DFT results

amorphous InGaZnO4 (cooled at 3 K/ps), Ga atom (neighbours O at 1.79, 1.88 and 1.89 Å; nearest metal Zn at 2.99 Å; 1.79 Å from the defect) with the most spin in its sphere at an O vacancy (charge +1; the missing O was bonded to 2 Ga and 2 Zn; nearest metals Ga at 1.8 Å, Zn at 2.0 Å, Zn at 2.3 Å, Ga at 2.4 Å and Ga at 3.6 Å) by HSE06 on r2SCAN geometries (remark: a learned potential made the glass; this form is never the stable one in HSE06) -> net s spin on the atom (in its PAW sphere) 0.072 electrons, net p spin on the atom (in its PAW sphere) 0.093 electrons, net d spin on the atom (in its PAW sphere) 0.015 electrons